Calculated properties

formula & symmetry & system & experimental value & method & remark & theoretical band gap [eV] \\
\hline
CrSi & P213 & -1.5% uniaxial strain along [110] & unstrained CrSi (P213): band gap = 0 eV (metallic, no gap) & LDA & - & 0.00 \\
C₁₀H₁₀FeN₄O₁₀ & #2 & at p = 3 GPa & - & B3LYP & - & 2.47 \\
V₃AlC₂N₂ & #187 & - & - & HSE06 & - & 0.00 \\
GaHfB₄ & #71 & - & - & PBEsol & - & 0.00 \\
Ga₃Zn₅La₂ & #115 & - & - & HSE06 & - & 0.00 \\
Al₃CuCo₃Ru & #99 & - & - & PBEsol+DMFT & - & 0.00 \\
NbTaLa₂O₈ & #5 & under biaxial strain of +1.6% in the (100) plane, other dimensions fixed & - & PBE0 & - & 6.23 \\
Sc3SiS2 & Immm & +0.5% biaxial strain in the (001) plane & - & r²SCAN & - & 0.00 \\
SnNbMo₂S₈ & #38 & under uniaxial strain of -1.6% in the [001] direction & - & HSE06+D3(BJ) & - & 0.00 \\
Sn₂Pd₂Nd & #139 & lattice fixed to that of NdPd₂Ge₂ & - & HSE06 & doubtful: the cell isn't fully relaxed & 0.00 \\
Bi₃Sb₂Se & #71 & - & - & HSE12s+SOC & - & 0.00 \\
GaAl₅As₅Se & #1 & lattice fixed to that of ScAl₅As₅Se & - & r²SCAN+SOC & - & 0.00 \\